tetragonal SnScSe2I (I-4m2, #119), +3% [001] uniaxial strain | PBE | avg. transverse strain ε_T -0.840 %
trigonal HgCdMgSe3 (P3m1, #156) | HSE06 | theoretical bandgap 1.18 eV
cubic SnTiBa2O6 (Fm-3m, #225), 8 GPa | rigid-ion Morse (force field) | lowest q = 0 optical phonon frequency ν_opt (minus sign if imaginary) 133.7 cm⁻¹
rhombohedral Ga2InN3 (R3, #146) | PBE | theoretical minimum direct band gap 0.693 eV
hexagonal close-packed Ir | r2SCAN | lowest q = 0 optical phonon frequency ν_opt (minus sign if imaginary) 120.2 cm⁻¹
Hg5SeTe4 (I-4) | PBEsol | formation enthalpy -0.15 eV/atom
monoclinic VTiO4 (P21/c, #14) | WC | magnetization M 0.17 Bohr magnetons per atom
Bi2MnS2Te2, 2D slab | HSE06 | magnetization M 0.71 Bohr magnetons per atom